Simulation summary

We ran LDA on the (10-10) surface of YScSe2 (P-3m1) (9.9 Å film) and found that its work function is 3.80 eV.
We ran HSE on cubic ZnPdZrMg(110) surface (F-43m) (9.2 Å film) and found that its work function is 3.93 eV.
We ran r²SCAN on the (001) surface of FeCu8 (I4/mmm) (3.5 Å film) (remark: not the ground state) and found that its work function is 4.46 eV.
We ran GGA-PBEsol on the (001) surface of Co2PdNi2 (I4/mmm) (8.8 Å film) and found that its work function is 4.79 eV.
We ran HSE on monoclinic Ga$_2$Ni$_5$Pt$_2$(001) surface (C2/m) (11.0 Å film) and found that its work function is 5.05 eV.
When a (110) thin film of ordered Zr$_{0.5}$Ti$_{0.5}$Pd (about 13 Å thick (on the ordered crystal's own axes), with Pt for the outermost Pd) is calculated with r²SCAN, the work function is 3.88 eV.
When tetragonal Au$_3$Pd$_4$Ti$_4$(101) surface (I4/mmm) (9.9 Å film) is calculated with LDA, the work function is 3.82 eV.
We ran HSE on monoclinic CuNiZr$_2$(010) surface (P2$_1$/m) (6.2 Å film) and found that its work function is 3.72 eV.
When a (10-11) thin film of Al$_2$Ni$_2$Co (about 9 Å thick (on the ordered crystal's own axes), with In for the outermost Al) is calculated with r²SCAN (remark: doubtful), the work function is 4.26 eV.
When orthorhombic Ni$_3$Sr$_2$(110) surface (Cmce) (4.5 Å film) is calculated with rev-vdW-DF2, the work function is 2.28 eV.
We ran GGA-PBEsol on a (001) thin film of In$_3$Au$_4$Pd$_2$ (about 8 Å thick (on the ordered crystal's own axes), with Ga for the outermost In) and found that its work function is 4.82 eV.
We ran HSE on tetragonal CoIr$_4$Ru$_4$(110) surface (I4/mmm) (11.3 Å film) and found that its work function is 5.41 eV.
We ran GGA-PBEsol on monoclinic Hf$_4$NO(110) surface (P2$_1$/c) (9.3 Å film) and found that its work function is 3.23 eV.
When trigonal Hf$_3$Sc$_2$N$_4$(10-11) surface (P-3m1) (8.1 Å film) is calculated with HSE, the work function is 3.39 eV.
We ran r²SCAN on cubic NiIrY$_2$(110) surface (Fm-3m) (7.1 Å film) and found that its work function is 3.46 eV.
When a 2D form of trigonal Ti$_2$HfSe$_6$ (P-31m) (2 layers) is calculated with vdW-DF3-opt1 (remark: doubtful), the work function is 5.49 eV.
When tetragonal Al$_3$RhRu$_3$Ti(110) surface (P4mm) (6.4 Å film) is calculated with HSE, the work function is 4.66 eV.
We ran GGA-PBEsol on hexagonal WV$_2$B$_6$(10-10) surface (P6/mmm) (9.0 Å film) and found that its work function is 5.34 eV.
We ran GGA-PBEsol on a (001) thin film of ZrMgSb (about 7 Å thick (on the ordered crystal's own axes)) and found that its work function is 3.57 eV.
We ran MS-PBEl on the (0001) surface of hcp Ba (P63/mmc) (10.7 Å film) and found that its work function is 2.20 eV. Experimentally, Ba (Im-3m) has a work function of 2.48 eV (polycrystal, photoelectric).
We ran r²SCAN+rVV10 on the (100) surface of MgYSc (P4/nmm) (8.4 Å film) and found that its work function is 3.23 eV.
We ran r²SCAN on monoclinic ordered Ge$_{0.75}$Si$_{0.25}$C(010) surface (Cm) (6.5 Å film) and found that its work function is 4.81 eV.
We ran r²SCAN+rVV10 on Nb incorporated on the W sublattice (NbW) in a sheet of WAg$_2$Se$_4$ (1 in 4) and found that its work function is 5.74 eV.
We ran r²SCAN on hexagonal Ag$_3$Te(10-11) surface (P6$_3$/mmc) (10.6 Å film) and found that its work function is 4.56 eV.